Calculated properties

Task: estimate the DFT (r2SCAN) result for an In atom (with a share of the trapped electrons; neighbours O at 2.05, 2.25 and 2.35 Å; H at 2.23 Å; nearest metal In at 2.91 Å; 1.71 Å from the defect) at an O vacancy with one H 2.6 Å away (charge -1; as H on metal; the missing O was bonded to 3 In and 1 Ga; the metals nearest to the vacant site are In at 1.7 Å, Ga at 2.2 Å, In at 2.2 Å, Ga at 2.5 Å and Ga at 3.5 Å) in a-InGaO (In:Ga = 2:1) (remark: not checked against measurements; a learned potential made the glass; metals trap two of the electrons, and in HSE06 such forms are almost never as stable as charge +1; without the cell's charged background, about 0.2 eV higher per unit of positive charge; with the core hole its sign may differ).
Answer: In 1s BE shift (initial state only) vs. mean In BE of the defect-free film 0.55 eV and initial-state indium 1s core-electron binding energy minus that of the same atom without the defect 0.81 eV

Q: What does DFT (r2SCAN) give for an O atom (bonded to 1 In and 2 Ga; 3.35 Å from the defect) at an O vacancy (charge +2; the missing O was bonded to 3 Ga; nearest metals Ga at 2.0 Å, Ga at 2.2 Å, Ga at 2.3 Å, Ga at 3.2 Å and In at 3.5 Å) in a-InGaO (In:Ga = 1:1) (remark: not checked against measurements; a learned potential made the glass; without the cell's charged background, about 0.2 eV higher per unit of positive charge; with the core hole its sign may differ)?
A: The O 1s BE shift (initial state only) vs. mean O BE of the defect-free film is 0.28 eV and the initial-state oxygen 1s core-electron binding energy minus that of the same atom without the defect is 0.18 eV.

Task: estimate the rev-vdW-DF2 result for an adlayer of cod on Al/Cu-terminated η2-CuAl(001) (axes b < c < a) (1.23 nm² cell, cod: 1,5-cyclooctadiene) (remark: not checked against measurements).
Answer: mean adsorption energy (per adsorbate, negative for favorable adsorption) at a surface density of 0.8 nm⁻² -1.39 eV, mean adsorption energy (per adsorbate, negative for favorable adsorption) at a surface density of 1.6 nm⁻² -1.38 eV and mean adsorption energy (per adsorbate, negative for favorable adsorption) at a surface density of 2.4 nm⁻² -1.32 eV

Q: What does PBEsol on r2SCAN geometries give for Ca diffusing by the vacancy mechanism in hexagonal NbSi2 in P6_222, hexagonal (Si-site substitutional–vacancy pair, vacancy also on the Si site) (remark: the same calculation in r2SCAN missed its lab check)?
A: The extrinsic diffusion activation energy (fixed vacancy concentration) is 0.47 eV.